[r2SCAN] CrAsS₄ in C2/m, no. 12, initial structure: C2 (remark: doubtful: it includes the strain energy of another functional's geometry): energy relative to the C2/m (form 1) phase = -0.070 meV atom⁻¹